DFT results

formula  symmetry  theory  remark  harmonic average of the effective mass of holes over crystal directions [m₀]
In2Ga3Al3N8  #6  DFT (PBE)  doubtful: the differences between the cells may be largely numerical noise or rounding  0.580